First-principles data

Within r²SCAN, a barium dopant on a germanium site in hexagonal GeO₂ (remark: this charge state isn't settled) is found to have a distance from the Ba atom to its nearest neighbour, O (charge -1) of 2.58 Å, a displacement of the Ba atom from the lattice site (charge -1) of 1.25 Å, a distance from the Ba atom to its nearest neighbour, O (charge -2) of 2.53 Å and a displacement of the Ba atom from the lattice site (charge -2) of 0.37 Å.
Within DD-RSH-CAM, a barium dopant on a zirconium site in ordered Hf₀.₅Zr₀.₅O₂ (#4) (ordered alloy) (remark: this charge state isn't settled) is found to have a distance from the Ba atom to its nearest neighbour, O (charge -2) of 2.31 Å and a displacement of the Ba atom from the lattice site (charge -2) of 0.16 Å.
A barium dopant on a hafnium site in monoclinic HfO₂ (#14) was studied in DD-RSH-CAM (remark: this charge state isn't settled), where its distance from the Ba atom to its nearest neighbour, O (charge +4) equals 2.37 Å and its displacement of the Ba atom from the lattice site (charge +4) equals 0.62 Å.